Computed values

[r²SCAN] RuCoAl₂ (Fm-3m) (remark: doubtful: it includes the strain energy of another functional's geometry): formation energy = -0.7 eV per atom
[GGA-PBE] Ge4Si (C2/m): formation energy = 0.0 eV per atom
[DFT-LDA] SnSiS₄ (I-4): formation energy = -0.6 eV per atom
[DFT-LDA] Ga₆Al₂TeSe₇ (P3m1) (remark: doubtful: it includes the strain energy of another functional's geometry): formation energy = -0.6 eV per atom
[revPBE] BaAl2HfO6 (I-42m) (remark: doubtful: it includes the strain energy of another functional's geometry): formation energy = -2.7 eV per atom
[GGA-PBE] Ca₂Ag₃Ga₃ (Pm): formation energy = -0.3 eV per atom
[r²SCAN] HfTi3Si4 (Pmn21), Pmn21 order with 20% unlike pairs: formation energy = -0.8 eV per atom
[PBE+D3] InAlPBi (P3m1): formation energy = 0.0 eV per atom
[r²SCAN] CaTeO₃ (P2₁/m) (remark: doubtful: it includes the strain energy of another functional's geometry): formation energy = -2.1 eV per atom; vs measured: CaTeO3 (phase not stated): formation enthalpy = -1123 kJ/mol
[r²SCAN+rVV10] BiSbS2 (P3m1) (remark: doubtful: it includes the strain energy of another functional's geometry): formation energy = -0.3 eV per atom
[GGA-PBE] SnSi₆C₇ (R3m) (remark: doubtful: it includes the strain energy of another functional's geometry): formation energy = 0.0 eV per atom
[PBE+U] Na₅MnF₈ (C2/m): formation energy = -2.9 eV per atom